Within DFT (r2SCAN), CoLi2F5 (space group C2/c) is found to have a largest altermagnetic splitting between spin-up and spin-down bands of 0.09 eV, a mean altermagnetic band splitting of 0.022 eV and an altermagnetic (AM) stabilisation energy ΔE = min(E_non-AM) − min(EAM) of -0.5 meV per magnetic atom.